Q: What does LAK on r2SCAN geometries give for an In atom (bonded to 5 O and 1 H; to 5 O without the defect; 1.97 Å from the defect) at interstitial H (charge -1; as H on metal; nearest metals Ga at 1.8 Å, In at 2.0 Å, Ga at 2.9 Å, In at 2.9 Å and In at 3.0 Å) in glassy InGaZnO₄ (remark: such values missed their lab check, which had only other elements; a learned potential made the glass; usually not the lowest form at this charge)?
A: The ¹¹⁵In NQCC (C_Q) is -222 MHz.